DFT results

Hf2MoPt (space group Fm-3m); r²SCAN; electron-phonon coupling constant λ: 0.129; mean free path of electrons at 300 K: 19.21 nm
FeIr2Rh (space group I-4m2); PET-OMat-S (machine-learned potential) (remark: without LO-TO splitting); ω_max(Γ): 218 cm-1